Crystal & Space group & System & Theory & Result \\
\hline
Ti$_3$TaRu$_4$ & P4/mmm & - & PBEsol & frequency of the lowest Γ-point optical mode (negative values denote imaginary frequencies) 74.88 cm^-1 \\
SrBePH & P3m1 & with the lattice vectors of CaBePH & r2SCAN & frequency of the lowest Γ-point optical mode (negative values denote imaginary frequencies) 230.5 cm^-1 \\
LaBN$_2$ & R$\bar{3}$m & (10$\bar{1}$0)-plane biaxial strain: -2.25% & PBEsol & frequency of the lowest Γ-point optical mode (negative values denote imaginary frequencies) 215.0 cm^-1; isotropic average of the lattice thermal conductivity tensor at 300 K 13.25 W/m-K; 300 K lattice thermal conductivity (LTC) transverse to the c axis 13.99 W/m-K; lattice contribution to the c-axis thermal conductivity at 300 K 11.77 W/m-K; average lattice thermal conductivity of the isotopically pure crystal at 300 K 13.28 W/m-K \\
Al$_7$As$_5$Sb$_2$ & I$\bar{4}$m2 & - & PET-OMat-S (machine-learned potential) & frequency of the lowest Γ-point optical mode (negative values denote imaginary frequencies) 48.09 cm^-1; isotropic average of the lattice thermal conductivity tensor at 300 K 29.01 W/m-K; 300 K lattice thermal conductivity (LTC) transverse to the c axis 35.01 W/m-K; average lattice thermal conductivity of the isotopically pure crystal at 300 K 29.29 W/m-K \\